An O atom (bonded to 2 In and 1 Ga; 3.80 Å from the defect) at interstitial H (charge -1; as a hydroxyl; nearest metals Zn at 2.3 Å, Ga at 2.3 Å, In at 2.6 Å, In at 2.8 Å and In at 2.8 Å) in amorphous InGaZnO4 of low density (4.75 g/cm³) was studied in r2SCAN (remark: such values missed their lab check; a learned potential made the glass; it may ionize in a larger cell; metals trap two of the electrons, and in HSE06 such forms are almost never as stable as charge +1; includes a lasting rearrangement of the glass), where its ¹⁷O quadrupolar coupling constant C_Q equals 4.64 MHz and its EFG asymmetry parameter η equals 0.61.